| crystal | symmetry | case | theory | result |
|---|---|---|---|---|
| LuNi2B2C (lutetium nickel borocarbide) | I4/mmm | +1% [001] uniaxial strain | PBEsol+DMFT | max. long-lived d moment (PM state) 0.060 Bohr magnetons; max. d-shell μ_inst 1.052 Bohr magnetons; quasiparticle mass enhancement 1.171 |
| Sc2RuIn | P4/mmm | at 1.5 GPa | PBEsol+DMFT | max. long-lived d moment (PM state) 0.000 Bohr magnetons; max. d-shell μ_inst 1.452 Bohr magnetons; quasiparticle mass enhancement 1.030 |
| 2H-BaNiO3 | P63/mmc | -1.5% biaxial strain in the (10-10) plane | PBEsol+DMFT | max. long-lived d moment (PM state) 0.035 Bohr magnetons; max. d-shell μ_inst 1.178 Bohr magnetons |
| Mo3Cr | Pm-3n | - | PBEsol+DMFT | max. long-lived d moment (PM state) 0.349 Bohr magnetons; max. d-shell μ_inst 2.104 Bohr magnetons; quasiparticle mass enhancement 1.234 |